Calculated properties

* Hf2SnSiO8 (space group Cmm2), on the lattice of Hf2SnTiO8: DFT (PBEsol) minimum optical phonon frequency ω$_{min}$ at the Γ point (imaginary modes negative) 85.19 cm-1
* rhombohedral Mn$_{2}$CuMoO$_{6}$ (space group R3): DFT (PBEsol) formation energy from the elements -1.5 eV per atom
* tetragonal SnSi$_{2}$ (space group I4$_{1}$/amd), ε$_{biax}$ = -2.25% in the (001) plane: MN15-L computed E$_{g}$ 0.3 eV
* Hf3TiSe8 (space group P1): MS0 m$_{e}$* 0.96 m_0
* RbHgScF6 (space group P312): DFT (PBEsol) minimum optical phonon frequency ω$_{min}$ at the Γ point (imaginary modes negative) 47.71 cm-1, average high-frequency dielectric constant 2.262, mean long-wavelength refractive index 1.504, refractive index difference n$_{e}$ − n$_{o}$ -0.124
* trigonal Nb$_{2}$Ta$_{2}$CN$_{3}$ (space group P3m1), fixed Nb$_{2}$Mo$_{2}$CN$_{3}$ cell: DFT-LDA density of states N(E) averaged over approximately E$_{F}$ ± 0.2 eV 0.493 states/eV per atom
* trigonal RbKAu$_{2}$Se$_{2}$ (space group P$\bar{3}$m1): DFT (PBEsol) G$_{H}$ 13.96 GPa, Hill Young's modulus E$_{H}$ 37.25 GPa, C$_{11}$ 87.59 GPa, C$_{12}$ 66.67 GPa, C$_{13}$ 12.98 GPa, C$_{33}$ 37.20 GPa
* Lu2NS (space group P63/mmc): r²SCAN-L density of states N(E) averaged over approximately E$_{F}$ ± 0.2 eV 0.327 states/eV per atom
* trigonal RbNaHgF$_{6}$ (space group P312): HISS+SOC cell volume per atom 20 Å³ per atom
* tetragonal K$_{2}$CaGeO$_{4}$ (space group I$\bar{4}$): BEEF-vdW (remark: doubtful) hole effective mass (harmonic mean over directions) 5.116 m_0
* cubic V$_{6}$CuNi (space group Pm$\bar{3}$): DFT (PBEsol) (remark: doubtful) λ$_{ep}$ 1.544, 300 K electron mean free path 0.826 nm
* tetragonal BaSr$_{2}$MgO (space group P4/mmm): RPA@r²SCAN (remark: doubtful: it includes the strain energy of another functional's geometry) formation energy from the elements -1.1 eV per atom